Computed values

tetragonal BiOBr was studied in vdW-DF-cx, where its magnetic moment equals 0.0 μ_B/atom. Sn2PO4Cl (Ama2, #40) was studied in r2SCAN+rVV10, where its magnetic moment equals 0.0 μ_B/atom. Co2MnTaAs2 (Pmn21, #31) was studied in DFT (PBE), where its magnetic moment equals 0.6 μ_B/atom. InTl3S4 (P-3m1, #164) was studied in r2SCAN+rVV10, where its magnetic moment equals 0.0 μ_B/atom. SrLaCoO4 (I4mm) was studied in DFT (r2SCAN), where its magnetic moment equals 0.0 μ_B/atom. Within r2SCAN+U, FeLi2CsF6 (I4mm, #107) is found to have a magnetic moment of 0.0 μ_B/atom. Within DFT (r2SCAN), CuMn7O12 (Im-3) is found to have a magnetic moment of 1.3 μ_B/atom. Within HSEsol, Ca2SrP2 (P63/mmc, #194) is found to have a magnetic moment of 0.0 μ_B/atom. NiMn2B2O6 (Pnnm, #58) was studied in r2SCAN+U (remark: the magnetic order is undecided), where its magnetic moment equals 0.2 μ_B/atom. WPb4RaO8 (P-4n2, #118) was studied in DFT (r2SCAN), where its magnetic moment equals 0.0 μ_B/atom. Within r2SCAN+rVV10, Y2CI2 (R-3m, #166) is found to have a magnetic moment of 0.0 μ_B/atom. NiLaSrO4 (I4mm, #107) was studied in r2SCAN+rVV10 (remark: the magnetic order is undecided), where its magnetic moment equals 0.0 μ_B/atom.